compound & experiment & theory & remark & conduction offset (film less substrate) [eV] \\
\hline
cubic Si(110)/tetragonal CuGaSe$_{2}$(110) interface & - & r²SCAN+rVV10 with dielectric-dependent hybrid r²SCAN band edges & this method missed its lab check & -0.05 \\
cubic AlSb(110)/tetragonal CuInTe$_{2}$(110) interface & - & HSE06 & this method missed its lab check & 0.69 \\
F-43m CdS(110) on F-43m ZnTe(110) & - & r²SCAN+rVV10 with dielectric-dependent hybrid r²SCAN band edges & this method missed its lab check & -1.13 \\
hexagonal GaN(11-20)/cubic C(100) interface & C on GaN: Schottky barrier for electrons 1.24 eV (graphene contact) & r²SCAN+rVV10 with dielectric-dependent hybrid r²SCAN band edges & this method missed its lab check & -3.51 \\
tetragonal CuInSe$_{2}$(110)/cubic GaAs(110) interface & - & r²SCAN+rVV10 with HSE06 band edges & this method missed its lab check & -0.84 \\
F-43m ZnSe(110) on F-43m InP(110) & - & HSE06 & this method missed its lab check & 0.45 \\
cubic AlSb(110)/cubic InAs(110) interface & the interface of AlSb with InAs: conduction band offset 1.35 eV (AlSb's edge is the higher, 300 K) & r²SCAN+rVV10 with dielectric-dependent hybrid r²SCAN band edges & this method missed its lab check & 1.56 \\
cubic InAs(100)/cubic InP(100) interface, fit 2 & the interface of InP with InAs: conduction band offset 0.5 eV (InP's edge is the higher) & r²SCAN+rVV10 with HSE06 band edges & this method missed its lab check & -0.69 \\
tetragonal CuAlSe$_{2}$(110)/tetragonal CuInS$_{2}$(110) interface, fit 2 & - & r²SCAN+rVV10 with HSE06 band edges & this method missed its lab check & 1.12 \\
F-43m InSb(110) on F-43m CdTe(110) & - & r²SCAN+rVV10 with HSE06 band edges & this method missed its lab check & -0.47 \\
cubic GaP(100)/cubic ZnS(100) interface, fit 2 & - & r²SCAN+rVV10 with HSE06 band edges & this method missed its lab check & -0.46 \\
tetragonal CuGaTe$_{2}$(110)/cubic InAs(110) interface & - & r²SCAN+rVV10 with dielectric-dependent hybrid r²SCAN band edges & this method missed its lab check & 1.16 \\
cubic AlSb(100)/cubic ZnTe(100) interface, fit 2 & - & r²SCAN+rVV10 with dielectric-dependent hybrid r²SCAN band edges & this method missed its lab check & -0.47 \\
hexagonal ZnO(10-10)/6H SiC(0001)B interface & - & r²SCAN+rVV10 with dielectric-dependent hybrid r²SCAN band edges & this method missed its lab check & -2.64 \\
cubic ZnSe(110)/tetragonal CuInS$_{2}$(110) interface & - & HSE06 & this method missed its lab check & 0.74 \\
F-43m AlP(110) on F-43m GaAs(110) & - & r²SCAN+rVV10 & this method missed its lab check & -0.19 \\
cubic InP(110)/cubic CdS(110) interface & the interface of InP with CdS: conduction band offset 0.3 eV (in size, (100) face, crystalline CdS on InP(100), photoemission) & r²SCAN+rVV10 & this method missed its lab check & 0.30 \\
cubic AlAs(110)/cubic AlP(110) interface & - & r²SCAN+rVV10 with HSE06 band edges & this method missed its lab check & 0.43 \\
F-43m GaP(100) on F-43m AlP(100), fit 2 & - & r²SCAN+rVV10 with dielectric-dependent hybrid r²SCAN band edges & this method missed its lab check & 0.46 \\
tetragonal CuInS$_{2}$(110)/cubic Si(110) interface & - & HSE06 & this method missed its lab check & -0.49 \\
cubic CdSe(100)/cubic InAs(100) interface, fit 3 & - & r²SCAN+rVV10 with dielectric-dependent hybrid r²SCAN band edges & this method missed its lab check & 0.72 \\
cubic GaAs(110)/cubic BeTe(110) interface & - & HSE06 & this method missed its lab check & -0.86 \\
cubic CdS(110)/tetragonal CuInSe$_{2}$(110) interface & the interface of CdS with CuInSe2: conduction band offset 0 eV (in size, film, Cu-poor polycrystalline CuInSe2, chemical-bath CdS, S/Se intermixed interface, inverse photoemission and photoemission) & r²SCAN+rVV10 with dielectric-dependent hybrid r²SCAN band edges & this method missed its lab check & 0.40 \\
cubic Si(110)/cubic Ge(110) interface, fit 3 & the interface of Ge with Si (amorphous): conduction band offset 0.5 eV (Si's edge is the higher, film, a-Si/a-Ge, from optical gaps and measured zero valence offset) & r²SCAN+rVV10 & this method missed its lab check & -0.48 \\
tetragonal CuGaS$_{2}$(110)/cubic GaP(110) interface & - & r²SCAN+rVV10 & this method missed its lab check & -0.26 \\
cubic CdS(100)/cubic CdSe(100) interface, fit 4 & - & HSE06 & this method missed its lab check & 0.20 \\
cubic BP(100)/cubic GaN(100) interface, fit 2 & - & r²SCAN+rVV10 with HSE06 band edges & this method missed its lab check & 0.94 \\
cubic AlAs(110)/tetragonal CuInSe$_{2}$(110) interface & - & r²SCAN+rVV10 with dielectric-dependent hybrid r²SCAN band edges & this method missed its lab check & 1.06 \\
cubic AlAs(110)/cubic GaAs(110) interface & the interface of GaAs with AlAs: conduction band offset 0.29 eV (AlAs's edge is the higher, 300 K) & HSE06 & this method missed its lab check & 0.09 \\
cubic BeSe(110)/tetragonal CuGaS$_{2}$(110) interface & - & r²SCAN+rVV10 with HSE06 band edges & this method missed its lab check & 0.68 \\
cubic BeTe(110)/tetragonal CuInS$_{2}$(110) interface & - & r²SCAN+rVV10 with HSE06 band edges & this method missed its lab check & 1.72 \\
F-43m BeTe(110) on I-42d CuAlSe2(110) & - & r²SCAN+rVV10 with HSE06 band edges & this method missed its lab check & 0.64 \\